crystal  system  method  remark  log10 of the relative uptake rate on Ru(0001) versus TiO2 at 150 °C  log10 of the relative uptake rate on Ru(0001) versus TiO2 at 250 °C
bare Ru(0001) versus amorphous TiO2 with 4.1 OH per nm²  initial uptake of tricarbonyl(trimethylenemethane)ruthenium after the inhibitor 3-hexyne (100 Pa; a layer with a one-molecule gap in each cell wherever it stays), precursor at 10 Pa  transition-state theory on optB88-vdW//r2SCAN+rVV10 (no better than guessing on published processes)  r2SCAN+rVV10 missed its lab check on sticking probabilities; first steps on ideal surfaces, not a film's selectivity; one patch of a glass that a learned potential made; this approach missed its lab check on selectivity; uptake on Ru(0001) is rough; uptake on TiO2 is rough  -8.2  -6.5